DFT results

BiHf₉Si₅ (Cmmm), dopants on nearby sites by PBEsol -> density of electronic states g(E) within roughly 0.4 eV on either side of the Fermi level 0.615 states/eV per atom, energy of the pair relative to the two isolated defects 0.100 eV
TaNi2P2 (P-3m1), (10-11) surface, 13.8 Å film by HSE06 (remark: doubtful: it includes the strain energy of another functional's geometry) -> surface energy σ 1.04 J/m²
ZnN6 (C2) by HISS -> calculated max. energy gap near EF 5.960 eV, calculated ε(lowest unoccupied) − ε(highest occupied) 5.960 eV
Sc4Ge2O (I4/mmm), Sb substituting for Ge, 1 in 10 by HSE06 -> density of electronic states g(E) within roughly 0.4 eV on either side of the Fermi level 0.607 states/eV per atom
La5Ge2Te (Fmmm), neutral Te vacancy, 32-atom cell by PBEsol -> mean outward displacement of first-shell atoms from the defect site -0.029 Å, maximum displacement of a host atom from its unrelaxed position 0.814 Å
Al₄Pt₂MoNb (Pmm2), neutral v_Pt center (next to 6 Al, 4 Nb and 2 Pt), 32-atom cell, chemical potentials of the pure elements by r²SCAN -> E_form 0.86 eV
Rh₆Hf₂C (Fm3̄m), (111) surface plane, 13.7 Å slab by HSE06 -> electron work function 5.11 eV
rock salt potassium bromide, (001) surface plane, 19.7 Å slab by PBEsol+D3(BJ) -> surface energy σ 0.30 J/m²
Ge2STe (P21/m), (010) surface, 8.0 Å film by r²SCAN -> surface energy σ 0.20 J/m²
Nb₇Ti (I4/mmm), (100) surface plane, 9.2 Å slab by PBEsol -> calculated VBM–CBM gap 0.00 eV [expt.: bulk Nb0.875Ti0.125 (alloy, Im-3m): band gap = 0 eV (a metal, no gap)]
PdP₃ (palladium triphosphide) (Im3̄), B_P center, substituted fraction x = 1/24 by r2SCAN+rVV10 -> density of electronic states g(E) within roughly 0.4 eV on either side of the Fermi level 0.365 states/eV per atom
Ni2AuAg3Pd6In3 (Cm) by PBEsol -> atomic volume 16.0 A^3/atom
Sb2SSe2 (R-3m), sheet, 2 layers by TASK -> ionisation energy 5.22 eV
CaGe₃S₄ (Pm), Al_Ge center (site 1 of 3), dopant: Al, 8.33% by LDA (remark: doubtful) -> total magnetic moment per cell 0.000 μ_B, highest spin magnetic moment among all atomic sites 0.000 μ_B
PtSnTiS₄Se₂ (Cm) by PET-OMat-S+D3(BJ) (machine-learned potential) (remark: doubtful: it relaxed to a cell whose proportions differ from the given one's by over 8%) -> Hill-averaged shear modulus GH 27.83 GPa, polycrystalline Young's modulus (Hill) 69.13 GPa, highest Γ-point phonon frequency of the simulation cell 408.9 cm⁻¹, ΔH_mix relative to Sn₂PtS₄Se₂ (Cm) and Ti₂PtS₄Se₂ (Cm) 17.23 meV/atom, Poisson's ratio νH in the Hill approximation 0.242
W₂As₃ (C2/m), Zn_W center (8-fold site), substituted fraction x = 1/12 by optB88-vdW -> density of electronic states g(E) within roughly 0.4 eV on either side of the Fermi level 0.414 states/eV per atom